We ran r2SCAN-D4/SMD//B3LYP-D4 with no outer waters on the aqueous conversion of [WO(C2H4NO2)(OH)2(H2O)] (distorted octahedral, doublet, ligand bound by 1 amine N and 1 carboxyl O) to [WO(C2H4NO2)(OH)2] (square pyramidal, doublet, ligand bound by 1 amine N and 1 carboxyl O) (balanced by liquid water; ligand, in any protonation state: glycinate) (remark: not checked against measurements) and found that its standard Gibbs energy change at 25 °C is -2.8 kJ/mol.
When the aqueous conversion of [Y(NO3)(OH)(H2O)5]⁺ (distorted dodecahedral, singlet, ligand bound by 2 O) to [Y(NO3)(OH)(H2O)6]⁺ (dodecahedral, singlet, ligand bound by 1 O) (balanced by liquid water; ligand, in any protonation state: nitrate) is calculated with LC-ωPBE-D3(BJ)/SMD//B3LYP-D4 with no outer waters (remark: not checked against measurements), the standard Gibbs energy change at 25 °C is 15.4 kJ/mol.
When the aqueous conversion of [Ce(H3SiO4)(OH)(H2O)6]²⁺ (square antiprismatic, singlet, ligand bound by 1 O, protonated at O ×3) to [Ce(H3SiO4)(OH)(H2O)5]²⁺ (capped trigonal prismatic, singlet, ligand bound by 1 O, protonated at O ×3) (balanced by liquid water; ligand, in any protonation state: silicate) is calculated with r2SCAN-D4/SMD//B3LYP-D4 with no outer waters (remark: not checked against measurements), the standard Gibbs energy change at 25 °C is 7.2 kJ/mol.
When the aqueous conversion of [Cu(C4H5NO4)(H2O)2] (square pyramidal, doublet, ligand bound by 1 amine N and 2 carboxyl O) to [Cu(C4H5NO4)(H2O)3] (square pyramidal, doublet, ligand bound by 1 amine N and 1 carboxyl O) (balanced by liquid water; ligand, in any protonation state: L-aspartate) is calculated with PBE0-D3(BJ)/SMD//B3LYP-D4 with no outer waters (remark: not checked against measurements), the standard Gibbs energy change at 25 °C is -0.1 kJ/mol.
We ran r2SCAN-D4/SMD//B3LYP-D4 with no outer waters on the aqueous conversion of [Ce(C3H2O4)(OH)(H2O)4]⁺ (distorted pentagonal bipyramidal, singlet, ligand bound by 2 carboxyl O) to [CeO(C3H3O4)(H2O)5]⁺ (pentagonal bipyramidal, singlet, ligand bound by 1 carboxyl O, protonated at carboxyl O) (balanced by liquid water; ligand, in any protonation state: malonate) (remark: not checked against measurements) and found that its standard Gibbs energy change at 25 °C is 30.8 kJ/mol.
We ran r2SCAN-D4/SMD//B3LYP-D4 with no outer waters on the aqueous conversion of [Hf(C6H4NO2)(OH)(H2O)5]²⁺ (dodecahedral, singlet, ligand bound by 1 carboxyl O and 1 ring N) to [Hf(C6H4NO2)(OH)(H2O)4]²⁺ (pentagonal bipyramidal, singlet, ligand bound by 1 carboxyl O and 1 ring N) (balanced by liquid water; ligand, in any protonation state: picolinate) (remark: not checked against measurements) and found that its standard Gibbs energy change at 25 °C is -1.3 kJ/mol.
When the aqueous conversion of [Sn(C6H4O7)(H2O)]²⁻ (seesaw, singlet, ligand bound by 1 alcohol O and 2 carboxyl O) to [Sn(C6H4O7)]²⁻ (trigonal pyramidal, singlet, ligand bound by 1 alcohol O and 2 carboxyl O) (balanced by liquid water; ligand, in any protonation state: citrate) is calculated with ωB97M-V/SMD//B3LYP-D4 with 12 explicit outer waters and a learned potential's vibrations (remark: not checked against measurements; unsure by about 10 kJ/mol), the standard Gibbs energy change at 25 °C is 33.0 kJ/mol.
We ran LC-ωPBE-D3(BJ)/SMD//B3LYP-D4 with no outer waters on the aqueous conversion of [As(H2SiO4)(OH)2]⁻ (trigonal pyramidal, singlet, ligand bound by 1 O, protonated at O ×2) to [AsO(H3SiO4)(OH)]⁻ (trigonal pyramidal, singlet, ligand bound by 1 O, protonated at O ×3) (balanced by liquid water; ligand, in any protonation state: silicate) (remark: not checked against measurements) and found that its standard Gibbs energy change at 25 °C is -0.4 kJ/mol.
We ran PBE0-D3(BJ)/SMD//B3LYP-D4 with no outer waters on the aqueous conversion of [VOF(OH)2(H2O)]⁻ (distorted trigonal bipyramidal, doublet) to [VOF(OH)2]⁻ (tetrahedral, doublet) (stoichiometry completed with H₂O(l)) (remark: not checked against measurements) and found that its standard Gibbs energy change at 25 °C is 10.4 kJ/mol.
We ran r2SCAN-D4/SMD//B3LYP-D4 with no outer waters on the aqueous conversion of [Sn(C6H4O2)(OH)]⁻ (distorted trigonal pyramidal, singlet, ligand bound by 2 phenolic O) to [Sn(C6H5O2)(OH)2]⁻ (trigonal pyramidal, singlet, ligand bound by 1 phenolic O, protonated at phenolic O) (balanced by liquid water; ligand, in any protonation state: catecholate) (remark: not checked against measurements) and found that its standard Gibbs energy change at 25 °C is 27.8 kJ/mol.
We ran ωB97M-V/SMD//B3LYP-D4 with 12 explicit outer waters and a learned potential's vibrations on the aqueous conversion of [Cd(C2H7NO)(OH)(H2O)4]⁺ (octahedral, singlet, ligand bound by 1 amine N, protonated at alcohol O) to [Cd(C2H7NO)(OH)(H2O)2]⁺ (trigonal bipyramidal, singlet, ligand bound by 1 alcohol OH and 1 amine N, protonated at coordinated alcohol O) (balanced by liquid water; ligand, in any protonation state: ethanolamine) (remark: not checked against measurements; unsure by about 10 kJ/mol) and found that its standard Gibbs energy change at 25 °C is 13.0 kJ/mol.
When the aqueous conversion of [Co(CH2N5)(OH)(H2O)4]⁺ (octahedral, singlet, ligand bound by 1 ring N) to [Co(CH2N5)(OH)(H2O)3]⁺ (trigonal bipyramidal, quintet, ligand bound by 1 ring N) (balanced by liquid water; ligand, in any protonation state: 5-aminotetrazolate) is calculated with ωB97M-V/SMD//B3LYP-D4 with 12 explicit outer waters and a learned potential's vibrations (remark: not checked against measurements; unsure by about 10 kJ/mol), the standard Gibbs energy change at 25 °C is 22.0 kJ/mol.